DFT results

We ran r²SCAN on Mg at the Σ11 (332)[1-10] symmetric tilt grain boundary of fcc Cu (solute coverage of one atom per 1.20 nm²) (remark: this method missed its lab check) and found that its segregation energy from a substitutional site in bulk Cu (negative if bound) (most stable site) is -0.48 eV.